In₂NSb (space group R3m) was studied in WC, where its near-Fermi-level density of states (DOS, window half-width ≈ 0.2 eV) equals 0.361 states/eV per atom.
Ta₃WMo₂ (space group Amm2) (-2.25% uniaxial strain along [010], other dimensions held) was studied in GGA-PBE, where its near-Fermi-level density of states (DOS, window half-width ≈ 0.2 eV) equals 0.677 states/eV per atom.
Within r²SCAN, LuNi₂P₂C (space group I4/mmm) is found to have a near-Fermi-level density of states (DOS, window half-width ≈ 0.2 eV) of 0.492 states/eV per atom.
Zr₃MoC₄ (space group C2/m) was studied in revPBE, where its near-Fermi-level density of states (DOS, window half-width ≈ 0.2 eV) equals 0.352 states/eV per atom.
Within r2SCAN+rVV10, ZnCuS₂ (space group P4/nmm) (at 2 GPa) is found to have a near-Fermi-level density of states (DOS, window half-width ≈ 0.2 eV) of 0.359 states/eV per atom.
Within GGA-PBE, AgCo₂Al₆ (space group P4/mmm) (at 4 GPa) is found to have a near-Fermi-level density of states (DOS, window half-width ≈ 0.2 eV) of 0.608 states/eV per atom.
Within r²SCAN, TaVS₅ (space group Pm) (at 10 GPa) is found to have a near-Fermi-level density of states (DOS, window half-width ≈ 0.2 eV) of 0.490 states/eV per atom.
Within SCAN, Pd₃AgCuIn (space group P3m1) is found to have a near-Fermi-level density of states (DOS, window half-width ≈ 0.2 eV) of 0.342 states/eV per atom.
MoReS₄ (space group P-6m2) (at 1 GPa) was studied in GGA-PBE, where its near-Fermi-level density of states (DOS, window half-width ≈ 0.2 eV) equals 0.528 states/eV per atom, its spin polarization near EF equals 25.23 % and its maximum local spin moment equals 0.456 μB.
Within TPSS, Pd₂Ge (space group P6₃/mmc) is found to have a near-Fermi-level density of states (DOS, window half-width ≈ 0.2 eV) of 0.517 states/eV per atom.
Ag₂PdPbO₄ (space group I-4m2) was studied in GGA-PBEsol, where its near-Fermi-level density of states (DOS, window half-width ≈ 0.2 eV) equals 0.435 states/eV per atom.
Within GGA-PBEsol, chromium gallium carbide MAX phase (-1.5% uniaxial strain along [1-100]) is found to have a near-Fermi-level density of states (DOS, window half-width ≈ 0.2 eV) of 0.800 states/eV per atom, a strain energy of 2.430 meV/atom and a uniaxial tensile stress (negative in compression) of -4.671 GPa.
Within LAK, NaNiS₂ (space group C2/c) is found to have a near-Fermi-level density of states (DOS, window half-width ≈ 0.2 eV) of 0.546 states/eV per atom.
Within PBE+D4, CuGaOTe (space group R3m) (at 2 GPa) is found to have a near-Fermi-level density of states (DOS, window half-width ≈ 0.2 eV) of 0.392 states/eV per atom.
RuNiGe₂ (space group P2₁) was studied in GGA-PBE (remark: doubtful), where its near-Fermi-level density of states (DOS, window half-width ≈ 0.2 eV) equals 0.207 states/eV per atom.
TiCuRu₂ (space group R3m) was studied in GGA-PBE, where its near-Fermi-level density of states (DOS, window half-width ≈ 0.2 eV) equals 1.282 states/eV per atom.
TaNb2TiN4 (space group R3m) was studied in GGA-PBEsol, where its near-Fermi-level density of states (DOS, window half-width ≈ 0.2 eV) equals 0.451 states/eV per atom.
Ir₂Se₃Te (space group P3m1) was studied in PBE+D3(BJ), where its near-Fermi-level density of states (DOS, window half-width ≈ 0.2 eV) equals 0.719 states/eV per atom.
Within GGA-PBEsol, Ti₂HfCN₂ (space group I4mm) (+2.4% biaxial strain in the (001) plane, other dimensions held) is found to have a near-Fermi-level density of states (DOS, window half-width ≈ 0.2 eV) of 0.355 states/eV per atom, a strain energy of 24.91 meV/atom and a mean biaxial stress (tension positive) of 15.35 GPa.
Within PW91, W7Mo (space group P-4m2) is found to have a near-Fermi-level density of states (DOS, window half-width ≈ 0.2 eV) of 0.403 states/eV per atom.
Fe₃PtB₂ (space group Fmm2) was studied in GGA-PBE, where its near-Fermi-level density of states (DOS, window half-width ≈ 0.2 eV) equals 0.570 states/eV per atom, its spin polarization near EF equals -16.23 % and its maximum local spin moment equals 2.150 μB.
zinc-blende gallium bismuthide was studied in PBEsol+SOC, where its near-Fermi-level density of states (DOS, window half-width ≈ 0.2 eV) equals 0.122 states/eV per atom.
Within GGA-PBEsol, Au₂CoAl (space group P3m1) (at 2.5 GPa) is found to have a near-Fermi-level density of states (DOS, window half-width ≈ 0.2 eV) of 0.643 states/eV per atom, a Fermi-surface average of vF of 3.704 10⁵ m/s, a spin polarization near EF of -37.94 % and a maximum local spin moment of 1.184 μB.
Within LDA+SOC, Al₃N₂Sb (space group P3m1) is found to have a near-Fermi-level density of states (DOS, window half-width ≈ 0.2 eV) of 0.202 states/eV per atom.